DFT results

At the PBE0 level, Ti2SnO6 [C2] shows a calculated Eg^dir of 6.080 eV. At the PBE+D3 level, ordered AlTe0.5Se0.5 [R3m] shows an electron effective mass of 0.38 m₀. According to Stillinger-Weber (force field), Zn3SeTe2 [I-4m2] has a lowest optical-branch frequency at the BZ center (negative for an imaginary mode) of 74.02 cm^-1. At the PBE level, ordered In0.25Al0.75N [P3m1] (-1% biaxial strain parallel to (0001)) shows a calculated Eg^dir of 1.341 eV.